At the RPBE level, O_1 on Pd(100) (remark: not checked against measurements; the slab's magnetism may be an artefact) shows an E_ads (vs. isolated atom, negative = bound) of -3.741 eV. According to r2SCAN+rVV10, a single Ge adatom on Pt(100) (remark: not checked against measurements) has an E_ads (vs. isolated atom, negative = bound) of -6.644 eV. At the rev-vdW-DF2 level, a single Ir adatom on monolayer 1T-HfS2 (remark: the same calculation in r2SCAN+rVV10 missed its lab check on metal adatoms) shows an E_ads (vs. isolated atom, negative = bound) of -5.252 eV. According to DFT (PBEsol), isolated Al(ads) on biaxially strained Mo(110) (ε = −3%, compressive) (remark: the same calculation in r2SCAN+rVV10 missed its lab check on metal adatoms) has an E_ads (vs. isolated atom, negative = bound) of -4.155 eV. At the DFT (PBEsol) level, Zr_1 on Al(100) (remark: the same calculation in r2SCAN+rVV10 missed its lab check on metal adatoms) shows an E_ads (vs. isolated atom, negative = bound) of -5.384 eV. According to rev-vdW-DF2, a lone Ti adatom on TiN(111) with a complete NH adlayer where the next N atoms would sit (remark: the same calculation in r2SCAN+rVV10 missed its lab check on metal adatoms; it has partly or wholly broken a bond of the surface; an idealized termination) has an E_ads (vs. isolated atom, negative = bound) of -6.448 eV. According to DFT (PBEsol), a single Sn adatom on Os(0001) (remark: the same calculation in r2SCAN+rVV10 missed its lab check on metal adatoms) has an E_ads (vs. isolated atom, negative = bound) of -4.848 eV. At the r2SCAN+rVV10 level, Ge_1 on W(100) (remark: not checked against measurements; the program warned about an electronic state; the slab's magnetism may be an artefact) shows an E_ads (vs. isolated atom, negative = bound) of -6.512 eV.